| compound | case | method | remark | result |
|---|---|---|---|---|
| free-standing (111) slab of polar orthorhombic (Pca21) ZrO₂ with 6 cation layers | polar axis c, with 1 × (OH⁻ added on the positive face and H⁺ added on the negative face), doped with 1 Ti for Zr per 46 Å² cell, dopants in the middle layers | one-shot HSE06 on r²SCAN+rVV10 orbitals and geometries | not checked against measurements; sensitive to the arrangement of H; the k-mesh can miss a band edge | surface ionization energy at the positive end of the polarization 7.30 eV; IP on the negative side of the polarization 6.85 eV; χ (P⁺ surface) 2.48 eV; χ (P⁻ surface) 2.03 eV; computed Eg (counting any surface states) 4.8 eV |
| free-standing (111) slab of polar orthorhombic (Pca21) ZrO₂ with 6 cation layers | polar axis c, with 1 × (OH⁻ added on the positive face and H⁺ added on the negative face), doped with 1 Ge for Zr per 46 Å² cell, dopants in the outermost cation layer at the polarization's negative face | r²SCAN+rVV10 | not checked against measurements; includes a lasting rearrangement of the host; sensitive to the arrangement of H; the k-mesh can miss a band edge | surface ionization energy at the positive end of the polarization 6.52 eV; IP on the negative side of the polarization 6.29 eV; χ (P⁺ surface) 2.64 eV; χ (P⁻ surface) 2.41 eV; computed Eg (counting any surface states) 3.9 eV |
| suspended 4-cation-layer-thick TiO₂ membrane cut parallel to the (101) plane of anatase (I41/amd) | 2×1 cell, 3 O replaced by 2 N, done 1 times on each face per 39 Å² | HSE06 on r²SCAN+rVV10 geometries | this method missed its lab check; the k-mesh can miss a band edge | E_vac − E_VBM(bulk) averaged over both surfaces 7.45 eV |
| free-standing (1̄11) slab of monoclinic (P21/c) ZrO₂ with 6 cation layers | bare, doped with 1 Nb for Zr and 1 N for O per 44 Å² cell, dopants in the middle layers | r²SCAN+rVV10 | not checked against measurements; the k-mesh can miss a band edge | ionisation energy I measured to the upper of the slab's two vacuum levels 6.85 eV; ionization energy of the surface with the lower vacuum level 6.79 eV; electron affinity referenced to the higher of the slab's two vacuum levels 3.35 eV; EA (lower-vacuum-level face) 3.29 eV; computed Eg (counting any surface states) 3.5 eV |
| free-standing (100) slab of polar orthorhombic (Pca21) HfO₂ with 6 cation layers | P ∥ c, bare 1×2 surface cell (51 Å²), 1 Zr_Hf in the outermost cation layer | r²SCAN+rVV10 | not checked against measurements; the k-mesh can miss a band edge | vacuum level on the side nearer the dopants minus the valence band edge energy 7.62 eV; energy from the valence band maximum to the vacuum level at the far face 7.67 eV; electron affinity of the surface near the dopants 3.42 eV; E_vac − E_CBM at the far surface 3.47 eV; computed Eg (counting any surface states) 4.2 eV |
| free-standing (010) slab of monoclinic (P21/c) HfO₂ with 5 cation layers | nothing adsorbed on either face | one-shot HSE06 on r²SCAN+rVV10 orbitals and geometries | not checked against measurements; the k-mesh can miss a band edge | IP (average of both sides) 8.96 eV; EA (average of both surfaces) 3.86 eV |
| unsupported (100) film of bct (P42/mnm) AlN, 6 cation layers thick | indexing cell 5.3 × 5.3 × 3.1 Å, surface cell 2×1, H₂O coverage per face: 3 per 33 Å² | r²SCAN+rVV10 | not checked against measurements; sensitive to the arrangement of H; the k-mesh can miss a band edge | IP (average of both sides) 5.59 eV; EA (average of both surfaces) 1.41 eV; computed Eg (counting any surface states) 4.2 eV |
| a free-standing (10-10) film of 6 cation layers cut from wurtzite (P63mc) GaN | 2×1 cell, bare, doped with 1 Y for Ga per 33 Å² cell, dopants in the middle layers | r²SCAN+rVV10 | not checked against measurements; the k-mesh can miss a band edge | ionisation energy I measured to the upper of the slab's two vacuum levels 5.96 eV; ionization energy of the surface with the lower vacuum level 5.76 eV; electron affinity referenced to the higher of the slab's two vacuum levels 4.02 eV; EA (lower-vacuum-level face) 3.81 eV; computed Eg (counting any surface states) 1.9 eV |